Calculated properties

## antifluorite Rb₂Te, -3% strain applied along the [001] axis
DFT (PBE) results
energy relative to the unstrained cell: 2.610 meV/atom
uniaxial stress, positive in tension: -0.525 GPa